{"compound": "cubic ZrMnF6", "space_group": "Fm-3m, no. 225", "method": "PBE0", "lowest optical phonon frequency at Γ (imaginary shown as negative) [1/cm]": 28.41}
{"compound": "Ru2LaZnGe2", "space_group": "P4mm, no. 99", "method": "r2SCAN", "cell volume per atom [Å³ per atom]": 19}
{"compound": "Al2Ga3P3Sb2", "space_group": "R3m, no. 160", "system": "on the lattice of Ga3Al2P3As2", "method": "r2SCAN", "mean nearest-neighbor separation [Å]": 2.345, "average distance from the Sb site to its 4 nearest neighbors [Å]": 2.503}
{"compound": "FrAgCu2Se2", "space_group": "C2/m", "system": "-2% biaxial strain in the (010) plane", "method": "TM", "cell volume per atom [Å³ per atom]": 29}
{"compound": "GaPSSe3", "space_group": "P1, no. 1", "method": "PBEsol", "E_form [eV per atom]": -0.3}
{"compound": "ZnAuCuGeS4", "space_group": "I-4, no. 82", "method": "HISS", "harmonic mean of the directional hole effective masses [m0]": 0.468}
{"compound": "Ru4FeMnHf2", "space_group": "I4/mmm, no. 139", "method": "r2SCAN", "N(E) within ~0.2 eV of E_F [states/eV per atom]": 0.538, "spin polarization P close to the Fermi level [%]": 65.62, "max. atomic spin moment m_s [μ_B]": 3.735}
{"compound": "ordered YIn1.5Al1.5", "space_group": "Pmmm, no. 47", "method": "HSE06", "lowest optical phonon frequency at Γ (imaginary shown as negative) [1/cm]": 78.06}
{"compound": "Ni2PtCo3", "space_group": "P3m1, no. 156", "method": "v2-sregTM", "calculated band gap E_g [eV]": 0.0}
{"compound": "La3NiAg2", "space_group": "P4/mmm", "method": "MACE-MPA-0 (machine-learned potential)", "Voigt–Reuss–Hill shear modulus [GPa]": 10.22, "aggregate Young's modulus Y (VRH) [GPa]": 28.68, "elastic stiffness coefficient c11 [GPa]": 68.13, "elastic stiffness coefficient c12 [GPa]": 35.64, "elastic stiffness coefficient c13 [GPa]": 41.38, "elastic stiffness coefficient c33 [GPa]": 69.10}
{"compound": "Ba2SeS2", "space_group": "Cmc21", "method": "PBEsol", "Voigt–Reuss–Hill shear modulus [GPa]": 17.50, "aggregate Young's modulus Y (VRH) [GPa]": 45.99, "highest Γ-point phonon frequency of the simulation cell [1/cm]": 291.5, "formation energy referenced to the Cmc21 phases of Ba2Se3 and Ba2S3 [meV per atom]": -1.216, "VRH Poisson's ratio": 0.314, "speed of sound (longitudinal, polycrystalline) [km/s]": 3.668}
{"compound": "InCu2SiS4", "space_group": "I-42m", "method": "HSEsol+SOC", "calculated band gap E_g [eV]": 0.0}